Simulation summary

optB88-vdW predicts that Hf₄MoPd (space group P4/mmm, #123) has a density of electronic states g(E) within roughly 0.2 eV on either side of the Fermi level of 1.254 states/eV per atom.

r2SCAN predicts that the (100) surface of Hf2MoZn2 (space group Cmmm) (3.6 Å film) has a density of electronic states g(E) within roughly 0.2 eV on either side of the Fermi level of 0.981 states/eV per atom.

rev-vdW-DF2 gives the (001) facet of Pd₃Ag₂Sn (space group P2/m, #10) (film thickness 6.9 Å) a density of electronic states g(E) within roughly 0.2 eV on either side of the Fermi level of 0.322 states/eV per atom.

PBEsol+SOC predicts that a (0001)-oriented slab of Fe₂Co₃ (slab thickness ca. 8 Å, Miller indices {111} in the underlying cubic lattice, Ni substitution at the outermost Co positions) has a density of electronic states g(E) within roughly 0.2 eV on either side of the Fermi level of 0.945 states/eV per atom, a maximum local spin moment of 2.761 μ_B and a largest magnitude of the atomic orbital moment μL of 0.070 μ_B.

r2SCAN+SOC gives the (112̄0) facet of TiIrGe (space group P6̄m2, #187) (film thickness 6.4 Å) a density of electronic states g(E) within roughly 0.2 eV on either side of the Fermi level of 0.742 states/eV per atom.

r2SCAN gives the (110) facet of Sc₅SiS₄ (space group I4/m, #87) (film thickness 17.5 Å) a density of electronic states g(E) within roughly 0.2 eV on either side of the Fermi level of 0.444 states/eV per atom.

PBEsol predicts that the (110) surface of Ti4AuIn3 (space group P4/mmm) (4.2 Å film) has a density of electronic states g(E) within roughly 0.2 eV on either side of the Fermi level of 1.939 states/eV per atom.

PBEsol gives the (100) surface of Ti2PdZn (space group I4/mmm) (5.8 Å film) a density of electronic states g(E) within roughly 0.2 eV on either side of the Fermi level of 1.284 states/eV per atom.